{"formula": "3.12 cat.% Sn-doped tetragonal ZrO2 (P42/nmc) with 3.12% uncompensated O vacancies per O site", "case": "cell and ions relaxed to zero stress, single Zr31SnO62 SQS cell", "xc": "r²SCAN", "remark": "the same calculation in r2SCAN+rVV10 missed its lab check", "orientationally averaged static dielectric constant, clamped cell": 50.5, "minimum principal static dielectric constant (clamped, constant strain)": 19.6, "intermediate principal static dielectric constant at constant strain": 61.3, "largest principal static dielectric constant at fixed strain": 70.7}
{"formula": "bare Ru(0001)", "case": "ethanol adsorbed, 1.01 nm² cell", "xc": "optB88-vdW//r2SCAN+rVV10", "remark": "not checked against measurements", "molecular adsorption energy (negative if bound) [eV]": -0.85}
{"formula": "tungsten carbide", "sg": "P-6m2, #187", "case": "neutral C vacancy", "xc": "PBEsol on r2SCAN geometries", "remark": "not checked against measurements", "E_f (diamond reference) [eV]": 2.65}
{"formula": "iridium", "sg": "Fm-3m, #225", "case": "freestanding 3.11-nm-thick (111)-oriented thin film, 14 atomic planes, ordered array of 7.8 O adatoms per nm² on the upper surface, at 300 K, current flow in the [10-1] direction, resolved by projecting onto atom-centered spheres", "xc": "r²SCAN", "fraction of the ballistic conductance carried by surface states (more than 75% of their weight within 5 Å of the surface) [%]": 0.0}
{"formula": "the reaction Rh(acac)(CO)2* → Rh(acac)(CO)* + CO* on Rh(111) precovered with 6.4 CH3 per nm²", "case": "1.57 nm² cell, acac: acetylacetonate", "xc": "r2SCAN+rVV10//rev-vdW-DF2", "remark": "the same calculation in rev-vdW-DF2 missed its lab check on clean surfaces' barriers; the slab's lower magnetic state isn't used", "ETS − EIS, with the adsorbed reactant as initial state [eV]": 0.21, "energy of the activated complex relative to the reactant in the gas phase [eV]": -2.70, "change in transition-state energy from the clean surface, with both energies relative to the gas [eV]": 1.02}
{"formula": "anation of aqueous [Ni(H2O)6]²⁺ by I⁻ yielding [NiI(H2O)5]⁺ + H2O", "xc": "LC-ωPBE-D3(BJ)/SMD//B3LYP-D4 with no outer waters", "remark": "the same calculation in ωB97M-V/SMD missed its lab check; the method's mean absolute error on like measurements is 8.8 log units", "log10 of the stability constant at 25 °C": 4.9}
{"formula": "GaN with 16.7% cation-site Lu doping in the layered-hexagonal (h-BN-type) phase, layers held planar", "case": "cell and ions relaxed to zero stress, single Ga40Lu8N48 SQS cell", "xc": "HSE06 on r2SCAN+rVV10 geometries", "remark": "not checked against measurements", "total energy relative to the wurtzite structure [meV per formula unit]": 357.7}
{"formula": "α-cristobalite SiO2(101) with 4.9 single silanols per nm²", "case": "band of the antisymmetric C-H stretch of CH3 bonded to In (4 modes per cell) at the reacting site after the step O-H* + InMe3 → O-InMe2* + CH4, 1.6 nm² cell", "xc": "rev-vdW-DF2", "remark": "the product may have lower forms", "avg. bond length (stretching bonds) [Å]": 1.098}
{"formula": "bare, unpassivated amorphous HfO2", "case": "surface Hf atom (bonded to 7 O; 2.2 Å below the surface's top heavy atom; one of 2 alike)", "xc": "PBEsol ΔSCF on r2SCAN+rVV10 geometries", "remark": "its lab check passed, but had no case like this; one small patch, and a learned potential made the glass; its calibration, in a metal, may not carry over; less sure for a transition metal in a compound", "Hf 4f7/2 core ionization energy (vacuum-level reference, calibrated using one measured peak) [eV]": 21.68}
{"formula": "P21/c ZrO2", "case": "epitaxially strained to the (011) plane of the polar phase at -1% biaxial strain, in its own lowest-energy orientation", "xc": "r2SCAN+rVV10", "average Bader charge of Zr [e]": 2.69, "average Bader charge of O [e]": -1.34}
{"formula": "cyclo[C(CH2CH3)(SiI)CHCHCHCH]* + * → cyclo[C(CH2CH3)(Si)CHCHCHCH]* + I* on NiSi(111) (Ni/Si-terminated)", "xc": "r2SCAN+rVV10//rev-vdW-DF2", "remark": "not checked against measurements", "ΔE of reaction with adsorbates at infinite separation [eV]": -0.71}
{"formula": "a-In–Ga–Zn–O with cation ratio In:Ga:Zn = 5:1:6", "case": "Zn atom (bonded to 4 O; 3.40 Å from the defect) at an O vacancy (charge 0; the missing O was bonded to 2 In and 1 Ga; nearest metals Ga at 1.5 Å, In at 1.8 Å, Zn at 3.2 Å, In at 3.3 Å and Zn at 3.4 Å)", "xc": "r²SCAN", "remark": "not checked against measurements; a learned potential made the glass; includes a lasting rearrangement of the glass; with the core hole its sign may differ", "initial-state ΔBE(Zn 1s) vs. the Zn mean in the defect-free film [eV]": -0.27, "Zn 1s binding energy shift in the initial-state approximation, relative to the same atom without the defect [eV]": -0.26}
{"formula": "amorphous indium gallium oxide with an atomic In:Ga ratio of 1:5", "case": "O atom (bonded to 1 In and 2 Ga; 2.79 Å from the defect) at interstitial H (charge -1; as H on metal; nearest metals Ga at 1.6 Å, Ga at 2.0 Å, Ga at 2.4 Å, In at 3.1 Å and Ga at 3.2 Å)", "xc": "HSE06 on r2SCAN geometries", "remark": "such values missed their lab check; a learned potential made the glass; usually not the lowest form at this charge; the sign means little, as η is near 1", "¹⁷O C_Q [MHz]": 5.26}
{"formula": "the reaction CH3CH2CHC* → CH3CHCHC* + H* on Si-terminated TiSi(210) (axes b < c < a)", "xc": "harmonic transition-state theory on optB88-vdW//rev-vdW-DF2", "remark": "the same calculation in rev-vdW-DF2 missed its lab check on barriers", "log10 kf(200 °C) in s⁻¹": 8.9, "log10 kf(300 °C) in s⁻¹": 9.5, "log10 kf(400 °C) in s⁻¹": 10.0, "log10 kb (s⁻¹ per site, unit coverages) at 300 °C": 9.1}
{"formula": "Mo(cyclo-CCHCHCHCH)(CH2CHCH2)(CO)2 adsorbed on the Mo(111) surface", "xc": "rev-vdW-DF2", "remark": "some starts fell apart, so it may be short-lived", "sum of net atomic Bader charges over the adsorbate [e]": -3.00, "ΔΦ (after minus before adsorption) at one adsorbate per 1.55 nm² [eV]": -0.28, "ω_max of the adsorbate (harmonic) [cm^-1]": 3136}
{"formula": "zinc-blende GaAs", "sg": "F-43m", "case": "interstitial Mg", "xc": "HSE06", "remark": "a lower state may be missing; this method missed its lab check", "maximum stable charge state, q_max [e]": 2, "lowest stable charge state [e]": 0.00}
{"formula": "low-density a-InGaZnO4 (ρ = 5.24 g/cm³)", "case": "Ga atom (bonded to 4 O; 2.97 Å from the defect) at interstitial H (charge -1; as H on metal; nearest metals Ga at 1.5 Å, Zn at 2.7 Å, Ga at 2.8 Å, Ga at 3.0 Å and In at 3.0 Å)", "xc": "r²SCAN", "remark": "such values missed their lab check; a learned potential made the glass; usually not the lowest form at this charge", "C_Q(⁷¹Ga) [MHz]": 25.2, "ηQ": 0.19}
{"formula": "diamond cubic Si", "sg": "Fd-3m", "case": "B on Si's site next to a vacancy of Si, net spin 1 μB at charge 0 and 2 μB at charge -1", "xc": "DD-r2SCAN", "remark": "the spin is unsure; such values missed their lab check", "emission linewidth at 0 K for electron capture by the 0 charge state [eV]": 0.13}
{"formula": "a-Al2O3 (7.2 OH/nm²)", "case": "reaction [CH3S]* + MoO2Cl2 → Cl* + [CH3S]MoO2Cl at a full inhibitor layer of methanethiol (bound by MeSH + OH* → CH3S* + H2O; 4.5 per nm²), less one molecule per cell,, supercell area 1.11 nm², p_gas = 10 Pa", "xc": "transition-state theory on optB88-vdW//r2SCAN+rVV10", "remark": "not checked against measurements; one patch of a glass that a learned potential made; the slab has a lower form; with estimated vibrations", "activation energy of the reaction from the adsorbed state, from the local Arrhenius slope at 400 °C [eV]": 1.09, "log10[k(400 °C)/s⁻¹] for the adsorbed precursor state reacting": 5.6, "log10 of the reverse rate constant in s⁻¹ at 400 °C": 6.7, "log10 of the desorption rate constant of the gaseous product in s⁻¹ at 400 °C": 12.9, "log10 γ (γ = reaction probability per collision) at 400 °C": -3.2}
{"formula": "single Mg_Al defect 4.0 Å beneath the Al-terminated Al3Ti(110) surface", "xc": "rev-vdW-DF2", "remark": "this method missed its lab check on pure metals", "E_sub (Mg replacing Al, solid Mg and Al as references) [eV]": 1.02}
{"formula": "the reaction SiN(CH3)2* → N(CH3)2* + Si* on Si-terminated ZrSi2(021) (axes c < a < b)", "xc": "rev-vdW-DF2", "remark": "not checked against measurements", "ΔE of reaction with adsorbates at infinite separation [eV]": -0.39}
{"formula": "4H-silicon carbide", "case": "Si-site W, 4H structure, k site of the Si sublattice, defect charge +2, 1e20 defects per cm³, phonon-carrier scattering excluded, isotropic average", "xc": "r2SCAN + T-matrix and Boltzmann transport", "remark": "this method missed its lab check on dopants that give free carriers", "lattice thermal conductivity κL at 300 K in the mass-only approximation for defect scattering [W/mK]": 142}
{"formula": "gold", "case": "Ti-vacancy pair (Ti_Au–V_Au), in the lowest-lying minimum on its diffusion path", "xc": "PBEsol", "site-projected magnetic moment at the solute, μ_solute [Bohr magnetons]": 0.0, "change in total magnetic moment due to the defect [Bohr magnetons]": 0.0}
{"formula": "V_O–H complex near the a-Al2O3/a-InGaZnO4 interface", "case": "2.0 Å into the a-Al2O3 from interface 1", "xc": "TASK", "remark": "one site in one model; the passivant doesn't stay bonded at the defect; includes a wider rearrangement of the stack; its depth differs with its charge; the same calculation in HSE06 missed its lab check", "+3/+1 trap level above the valence band edge of amorphous InGaZnO4 [eV]": 2.30}